Computed values

[RPBE ΔSCF on r2SCAN+rVV10 geometries] bare Mo(110), I atom (bonded to Ti, and to 2 Mo of the surface; one of 2 alike) of intact adsorbed TiI4, coverage 0.89 per nm² (remark: its lab check passed, but had no case like this; partly dissociated, with a bond stretched by over 18%; at best metastable, as a reacted form is lower): core-level I 3d5/2 binding energy (from the Fermi level, calibrated to one measured line) = 620.25 eV
[r2SCAN+rVV10] H/diamond(111), neutral S atom on C's site, cell cross-section 0.88 nm² parallel to the surface (remark: a carrier lies partly on the slab's underside; its electronic state is in doubt; the dopant has lost some of that site's bonds): mean length of the S atom's bonds to the host (in the third atomic layer) = 1.72 Å
[TASK] vacant Si site near the boundary between Si3N4 and a Si(001) substrate, 3.8 Å deep on the Si side of interface 1, 4 Si bonds at the site (remark: one site in one model; the defect moves or rebonds away from this site; includes a wider rearrangement of the stack; its rebonding leaves an atom further out short of a bond; not converged with the cell's size; the same calculation in HSE06 missed its lab check): transition level above valence band of Si (-1/-2) = 0.70 eV
[HSE06 ΔSCF on r2SCAN+rVV10 geometries] unpassivated germanium (100) in the p(2×2) tilted-dimer structure, surface Ge atom (bonded to 3 Ge, and to Ru of the adsorbate; 0.5 Å below the adsorbate-free surface's top heavy atom; one of 2 alike) beside intact adsorbed Ru(EtCp)2, coverage = 0.78/nm2 (remark: its lab check passed, but had no case like this; partly dissociated, with a bond stretched by over 18%; a 3p hole stands in for the 3d one): core-level Ge 3d5/2 binding energy (from the vacuum level of the adsorbate-free surface, calibrated to one measured line) = 33.78 eV, core-level Ge 3d5/2 binding-energy shift (relative to the substrate's own line) = -0.04 eV
[rev-vdW-DF2] Ag_Ti in Ti5Si3(0001) (Si/Ti-terminated, site depth 0.2 Å) (remark: this method missed its lab check on pure metals; reference state: not fully relaxed): segregation energy (from the like site 5.1 Å deep, negative if this site is favored) = -1.28 eV
[LDA] strontium-doped Hf0.5Zr0.5O2 in the polar Pca2_1 phase, Sr on 3.12% of cation sites with compensating V_O on 1.56% of O sites, (001)-oriented film at -3% epitaxial strain, biaxial, one Zr16Hf15SrO63 special quasirandom structure, uniform switching in which polar layers become spacers and vice versa (remark: the same calculation in r2SCAN+rVV10 missed its lab check; real films switch at far lower fields): intrinsic coercive field from the path's steepest slope (forward) = 10.5 MV/cm, intrinsic coercive field from the path's steepest slope (backward) = 8.9 MV/cm
[r2SCAN] amorphous ternary oxide containing indium and zinc in a mole ratio of 5 to 1, O atom (bonded to 4 In; 3.07 Å from the defect) at interstitial H (charge -1; as H on metal; nearest metals In at 1.9 Å, In at 2.0 Å, Zn at 2.7 Å, In at 3.2 Å and In at 3.4 Å) (remark: not checked against measurements; a learned potential made the glass; usually not the lowest form at this charge; without the cell's charged background, about 0.2 eV higher per unit of positive charge; with the core hole its sign may differ): initial-state O 1s binding-energy shift (relative to its element's mean in the defect-free film) = -0.09 eV, initial-state O 1s binding-energy shift (relative to the same atom without the defect) = -0.10 eV
[DD-r2SCAN + one-dimensional multiphonon theory with HSE06 coupling] anatase (titanium(IV) oxide), nitrogen at the oxygen position (N_O), spin-polarized, total moment 1 μB at charge state +6 and 0 μB at charge state +5, not the lowest-energy structure but a metastable one at charge state +5 (remark: it has rearranged away from the named sites; one charge is never the lowest (negative U); an unsure charge correction; the host also self-traps holes; from an extrapolated curve; such values missed their lab check badly, and real capture can be far faster): direct multiphonon capture cross-section at 300 K (hole capture at charge +5) = 8.1e-19 cm²
[PBEsol ΔSCF on r2SCAN+rVV10 geometries] bare Cu(100), C atom (in CO; bonded to O, and to 4 Cu of the surface) of the adsorbed product of the step CoCp(CO)2 → Co(C5H5)(CO)* + CO*, coverage 0.99 per nm² (remark: not checked against measurements; the product may have lower forms): core-level C 1s binding-energy shift (relative to C bonded to O and Co in gaseous CoCp(CO)2, after adding the adsorbate-free surface's work function) = -2.51 eV
[RPBE on r2SCAN+rVV10 geometries] shorted metal-ferroelectric-metal structure of Pca2_1 Hf0.5Zr0.5O2(001) with N-terminated TiN(111) as top and bottom electrodes, single-domain ordered-alloy slab with 10 cation planes, rock-salt-structured TiN strained to match it, abrupt contacts, P = 0 for cubic fluorite (remark: the same calculation in r2SCAN+rVV10 missed its lab check; an electrode reconstructed; includes any change in the interface's bonding): change in the electron barrier on polarization switching (pointing away from the electrode minus toward it) = -1.57 eV
[TASK on r2SCAN geometries] Zn2SnO4 (P4122) with Sb on 6.25% of the Zn sites (1.5×10²¹ cm⁻³), periodic array of neutral dopants, site beside 4 O, at the undoped r2SCAN lattice, site symmetry 2, no spin-orbit coupling (remark: not checked against measurements): band velocity relative to the undoped band's (corrected for the array's band folding, at the Fermi surface) = 0.88, spectral weight kept by the unfolded band (at the Fermi surface) = 81 %, share of the band on Sb (at the Fermi surface) = 6.2 %, share of the band on the replaced atom before doping (at the Fermi surface) = 1.8 %
[B3LYP-D4/C-PCM] second transition state for H3PO4-assisted hydrolysis of the Si–Ge bond in the SiGe cluster model SiH(GeH3)(OH)-GeH3 in aqueous solution, 3 further explicit waters, etchant at 1 mol/L, direct path with no adduct; at this point: 2 H transfers: Si-Ge distance (bond to the leaving group) = 4.184 Å, magnitude of the imaginary frequency = 1271 cm-1
[PBEsol on HSE06 geometries] amorphous InGaZn4O7 capped with amorphous HfO2, model's only O atom bonded to two Hf in the amorphous HfO2 in a stack (remark: atoms' shifts narrowly missed their lab check; one small model of the interface): initial-state O 1s binding-energy shift (relative to the mean line inside the amorphous HfO2) = -0.66 eV
[optB88-vdW on rev-vdW-DF2 geometries] adsorbate-free Al(111) surface, ordered monolayer of the phosphonic acid C11H25O3P (R-PO(OH)2 → RPO3H* + ½ H2, R = undecyl), areal density 3.63 nm⁻², 1-molecule supercell (remark: not checked against measurements; noisy by about 0.05 eV): work function of the uncoated surface = 4.23 eV
[PBEsol] hydroxylated (-111) surface of monoclinic HfO2 with 2.3 terminal OH/nm² and 2.3 bridging OH/nm², band of the scissor of CH2 bonded to C and S (one mode per cell) at the reacting site after the step OH* + EtSH → SEt* + H2O, cell covering 1.3 square nanometres (remark: not checked against measurements; the product may have lower forms): infrared intensity (per cell, field normal to the surface) = 0.0 km/mol
[ωB97M-V/SMD//B3LYP-D4] HO2⁻-mediated oxidation of the Si-C linkage of Si(OH)F2-CH3 (cluster model of low-k OSG) in water, stepwise oxidation mechanism, 3 additional explicit waters, etchant concentration 1 mol/L (remark: this method missed its lab check; probably too high, as this functional overestimates saddles with a long O-O bond): electronic energy of the second transition state relative to the separated reactants (C-O forms, Si-C breaks and O-O breaks) = 41.4 kJ/mol